Simulation summary

- Ag₃PdSc₄ (space group No. 123), (110) surface plane, 4.7 Å film: DFT-PBEsol calculated band gap Eg 0.00 eV